Task: estimate the r2SCAN result for the point defect Zn(Hg) in Ag2 Hg1 S4 Si1 (Pmn21, orthorhombic) (on 1 of 4 sublattice sites).
Answer: a-axis lattice constant 7.556 Å, lattice parameter b 7.059 Å, c-axis lattice parameter 6.581 Å, mean distance between the dopant and its 4 nearest neighbours 2.366 Å and change in average atomic volume -1.976 %

Q: What does r2SCAN give for the point defect Te(As) in As1 Na1 Rb2 (P63/mmc, hexagonal) (on 1 of 8 sublattice sites)?
A: The a-axis lattice constant is 5.465 Å, the c-axis lattice parameter is 11.43 Å, the mean distance between the dopant and its 3 nearest neighbours is 3.355 Å and the change in average atomic volume is 2.958 %.

Q: What does HSE06 give for the (100) surface of MgPt2In (I4/mmm) (4.2 Å film) (remark: doubtful: it includes the strain energy of another functional's geometry)?
A: The surface energy per unit area is 1.26 J m-2.

Q: What does PET-OMat-S (machine-learned potential) give for a Se2 Sn1 Ta1(11-20) slab (P63/mmc, hexagonal) (thickness t = 6.8 Å)?
A: The surface energy per unit area is 0.69 J m-2.

Q: What does r²SCAN+SOC give for Hf4 Ti1 W1 (Amm2, orthorhombic)?
A: The volume is 20.3 Å³ per atom.

Q: What does PBE0 give for the point defect V(Au)^× in Au1 Cl2 I1 Rb4 (P2/m, monoclinic) (32 atoms per supercell)?
A: The calculated widest gap in the density of states around E_F is 3.028 eV, the calculated E_gap (HOMO-LUMO) is 1.298 eV, the total spin magnetic moment of the cell is 1 Bohr magnetons and the maximum local spin moment is 0.009 Bohr magnetons.

Q: What does r2SCAN give for P substituting for N (next to 1 Nb, 3 Ta and 2 V) in Ta2NbVN4 (Pmm2) (1 in 16)?
A: The substitution energy E_sub is 2.72 eV.

Task: estimate the HSE06+D3(BJ) result for a 2D slab of O4 Sc1 Ta1 (P2/m, monoclinic) (2 layers thick).
Answer: IP 9.08 eV

Q: What does PBEsol give for Sr5TaSb3O15 (P3m1)?
A: The heat of formation is -2.43 eV/atom.

Task: estimate the PET-OMat-S (machine-learned potential) result for Nb substituting for Hf in NaLaHf2O6 (Imm2) (1 in 8).
Answer: substitution energy E_sub 3.08 eV

Task: estimate the PBEsol result for the point defect V(Al)^× (site 3 of 3) in Al1 As2 Ga1 (P3m1, trigonal) (relative to the pure elements, supercell of 36 atoms) (remark: doubtful).
Answer: E_f 3.73 eV

Q: What does SevenNet-0 (machine-learned potential) give for VCr2CoRh4 (I4/mmm)?
A: The isotropic shear modulus μ (Hill approximation) is 45.78 GPa, the aggregate Young's modulus Y (VRH) is 128.2 GPa, the elastic tensor component C11 is 314.6 GPa, the elastic tensor component C12 is 105.5 GPa, the elastic tensor component C13 is 212.4 GPa and the elastic tensor component C33 is 280.9 GPa.

Q: What does HSE06 give for the point defect Hf(Zr) (site 1 of 2) in N5 Ti2 Zr3 (C2/m, monoclinic) (on 1 of 15 sublattice sites)?
A: The density of electronic states g(E) within roughly 0.4 eV on either side of the Fermi level is 0.302 states/eV per atom.

Task: estimate the PBEsol result for an Al2 C2 Ti3 W1(11-20) slab (P3m1, trigonal) (thickness t = 4.5 Å).
Answer: work function 3.81 eV

Q: What does r²SCAN+D4 give for the point defect Ga(Al) in Ag2 Al2 Zn3 (C2/m, monoclinic) (on 1 of 8 sublattice sites)?
A: The substitution energy E_sub is 0.06 eV.

Task: estimate the r2SCAN result for Zr2V2Cu3AgGa8 (Fmm2).
Answer: heat of formation -0.18 eV/atom

Task: estimate the PBEsol+D3 result for CuI2Br (P21/m).
Answer: orientationally averaged effective hole mass (harmonic average) 1.287 m0

Q: What does HSE06 give for a (110) film of ThAu2In (about 12 Å thick, with Hg for the outermost Au)?
A: The work function is 3.96 eV.

Task: estimate the rMS-RPBEl result for Y substituting for Sr in Ruddlesden-Popper Sr2TiO4 (I4/mmm) (1 in 10) (remark: doubtful).
Answer: total spin magnetic moment of the cell 0.111 Bohr magnetons and maximum local spin moment 0.022 Bohr magnetons

Q: What does HSE06 give for the point defect H(i)^× in Pt1 Zn3 (Pm-3m, cubic) (32 atoms per supercell)?
A: The density of electronic states g(E) within roughly 0.4 eV on either side of the Fermi level is 0.213 states/eV per atom.

Q: What does PBEsol give for Al1 Bi1 N2 Sc4 (Amm2, orthorhombic)?
A: The volume is 16.6 Å³ per atom.

Q: What does GFN1-xTB (tight binding) give for Cu3AgCd2I8 (C2)?
A: The volume is 34.3 Å³ per atom.

Task: estimate the r2SCAN result for Co5 Te6 (R-3, rhombohedral) (remark: doubtful: a missing or small moment may come from starting with too little spin, or none).
Answer: volume 18.7 Å³ per atom

Q: What does r2SCAN give for Cu2 Pd6 Sb7 Sn1 Sr4 (Imm2, orthorhombic) (distant pair) (remark: doubtful: the cells may differ in a second way, such as a distortion that only some of them made, so their differences needn't come from the stated change)?
A: The pair interaction energy E_int (negative values indicate attraction) is -0.054 eV.